First-principles data

amorphous SiO2 with 4.1 OH/nm², band of the bend of OH bonded to Mo and Si (one mode per cell) at the reacting site before the step O-H* + O-MoOCl3* → (O)2MoOCl2* + HCl (earlier: MoOCl4 binds at O-H and loses Cl as HCl), 1.5 nm² surface cell / GGA-PBEsol (remark: not checked against measurements; one small patch, and a learned potential made the glass; rough, from few k-points) / in-plane IR intensity per cell (x + y): 95 km/mol